[RPBE] Cu at the grain boundary of a Σ3 (110) twist bicrystal of bcc Mo, 1.19 solutes per nm² of boundary (remark: the same calculation in r2SCAN missed its lab check): segregation energy from its most stable site in bulk Mo (negative if bound) (most stable site) = -0.25 eV